First-principles data

As2C4F18N2Zn in P21/c, #14
functional: HSE
calculated least direct gap: 8.20 eV
calculated band gap with spin-orbit coupling: 8.18 eV

C7H11NO7 in P21, #4
functional: HSE
calculated least direct gap: 4.84 eV
calculated band gap with spin-orbit coupling: 4.82 eV

Br8MnPb2Sr in P2/m, #10
functional: r²SCAN+U+rVV10
calculated least direct gap: 3.41 eV
calculated band gap with spin-orbit coupling: 2.73 eV

BaO14Sr4U3 in Cmce, #64
functional: HSE
calculated least direct gap: 3.98 eV
calculated band gap with spin-orbit coupling: 3.56 eV
calculated least direct gap with spin-orbit coupling: 3.56 eV

CoO6PoSr2 in P21/c, #14
functional: HSE
calculated least direct gap: 1.15 eV
calculated band gap with spin-orbit coupling: 1.17 eV

BiNa3Se6Y2 in C2/m, #12
functional: r²SCAN+rVV10
calculated least direct gap: 3.07 eV
calculated band gap with spin-orbit coupling: 2.29 eV

Cl8CrGa2 in C2/m, #12
functional: HSE
calculated least direct gap: 3.54 eV

C12H22O2 in P21
functional: HSE
calculated least direct gap: 6.16 eV
calculated band gap with spin-orbit coupling: 5.99 eV

Na2O6TiW in P4mm, #99
functional: r²SCAN
calculated least direct gap: 1.96 eV
calculated band gap with spin-orbit coupling: 1.93 eV

C15H8FNO2 in P-1, #2
functional: HSE
calculated least direct gap: 3.40 eV
calculated band gap with spin-orbit coupling: 3.20 eV

Mg4TeSe3 in R3m
functional: GW (G0W0 from r²SCAN)
calculated least direct gap: 3.38 eV
quasiparticle weight at valence top: 0.79
quasiparticle weight at conduction bottom: 0.82
calculated band gap with spin-orbit coupling: 3.12 eV
calculated least direct gap with spin-orbit coupling: 3.12 eV

ordered Rb0.2K0.8Cl in C2/m, #12
functional: HSE
calculated least direct gap: 6.53 eV
calculated band gap with spin-orbit coupling: 6.49 eV

C8H7Cl2N3S in P-1
functional: HSE
calculated least direct gap: 3.04 eV
calculated band gap with spin-orbit coupling: 2.93 eV

K2S4Zr in Pbca, #61
functional: HSE
calculated least direct gap: 2.82 eV
calculated band gap with spin-orbit coupling: 2.81 eV

Ba5Bi2OSe in P4/mmm, #123
functional: HSE
calculated least direct gap: 1.01 eV
calculated band gap with spin-orbit coupling: 0.44 eV
calculated least direct gap with spin-orbit coupling: 0.44 eV

AsF3GaH2O4Rb in C2/c, #15
functional: HSE
calculated least direct gap: 6.69 eV
calculated band gap with spin-orbit coupling: 6.60 eV